Calculated properties

According to r²SCAN+rVV10, C4H8B8N2 (C2/c, #15) has an average electron effective mass of 6.00 m_0.

According to r²SCAN+rVV10, AgCl2K5O2 (Cmmm, #65) has an average electron effective mass of 0.58 m_0.

According to r²SCAN+rVV10, HK3OS4W (Pmn2_1, #31) has an average electron effective mass of 2.60 m_0.

At the r2SCAN level, FeKO8Pd3 (Cm, #8) shows an average electron effective mass of 4.80 m_0.

According to r2SCAN, O24Rb4Te3V6 (R-3c, #167) has an average electron effective mass of 34.00 m_0.

At the r²SCAN+rVV10 level, Br9C2Pr5 (P2_1/c, #14) shows an average electron effective mass of 3.90 m_0.

At the r2SCAN level, vaterite-type erbium orthoborate (C2/c, #15) shows an average electron effective mass of 1.50 m_0.

According to r²SCAN+rVV10, Mg2HgZn2Se5 (I-4m2) has an average electron effective mass of 0.16 m_0.

According to r2SCAN, CsF6IrK (P312, #149) has an average electron effective mass of 38.00 m_0.

At the r²SCAN+rVV10 level, C6H15F4NS (P-1) shows an average electron effective mass of 12.00 m_0.

According to r²SCAN+U, NiSnF6 (C2/m) has an average electron effective mass of 0.60 m_0.

According to r²SCAN+rVV10, Br6SnTlTm (P312, #149) has an average electron effective mass of 1.30 m_0.

At the r²SCAN+rVV10 level, Br6PaRbTl (P-31c, #163) shows an average electron effective mass of 15.00 m_0.

At the r²SCAN+rVV10 level, C15H16N4O2 (Cc, #9) shows an average electron effective mass of 9.80 m_0.

At the r2SCAN level, Cu2WO5 (C2/m) shows an average electron effective mass of 9.80 m_0.

According to r²SCAN+rVV10, C20H17NO2 (P1, #1) has an average electron effective mass of 4.50 m_0.

According to r²SCAN+rVV10, C8H5F2N3S (P2_1/c, #14) has an average electron effective mass of 6.00 m_0.

At the r²SCAN+rVV10 level, CsFSTl2 (P2_1/m, #11) shows an average electron effective mass of 0.38 m_0.

According to r²SCAN+rVV10, CmHBr2 (P6_3/mmc, #194) has an average electron effective mass of 21.00 m_0.

At the r²SCAN+rVV10 level, Ba2CaNpS6 (P2_1/c, #14) shows an average electron effective mass of 3.00 m_0.

At the r²SCAN+rVV10 level, Ba2MgSe3 (Pnma, #62) shows an average electron effective mass of 0.47 m_0.

At the r2SCAN level, O6PbRaTe (P312, #149) shows an average electron effective mass of 0.45 m_0.

According to r2SCAN, Cs2F7Hg2Tl (I4/mmm, #139) has an average electron effective mass of 0.81 m_0.

According to r²SCAN+rVV10, PtSSe (P2_1/m, #11) has an average electron effective mass of 0.29 m_0.

At the r2SCAN level, Cu2GaO4Sc (P-3m1, #164) shows an average electron effective mass of 0.52 m_0.

According to r²SCAN+rVV10, Cl4F2OsRb2 (I4/mmm, #139) has an average electron effective mass of 39.00 m_0.

According to r2SCAN, MgHgS2 (R3m) has an average electron effective mass of 0.16 m_0.

According to r2SCAN, Mg4B6O13 (I-43m) has an average electron effective mass of 0.63 m_0.

At the r²SCAN+rVV10 level, C12H8O10P2W2 (P-1, #2) shows an average electron effective mass of 3.40 m_0.

At the r2SCAN level, O4ScY (Cm, #8) shows an average electron effective mass of 2.20 m_0.

At the r2SCAN level, AsNa2O4Rb (I-42m, #121) shows an average electron effective mass of 0.45 m_0.

According to r²SCAN+rVV10, Ba3Se2Te (Immm, #71) has an average electron effective mass of 0.41 m_0.